Calculated properties

bare (110) face of RuAl, surface Ru atom (bonded to 6 Al and 4 Ru, and to 2 Cl of the adsorbate; 0.2 Å above the adsorbate-free surface's top heavy atom) beside reacted SOCl2 (split into OS (on Al and Ru) and 2 × Cl (on Al and Ru)), θ = 1.00 nm⁻² by RPBE ΔSCF on r²SCAN+rVV10 geometries (remark: its lab check passed, but had no case like this; other products may be lower) -> Ru 3d5/2 BE shift from the substrate signal 0.15 eV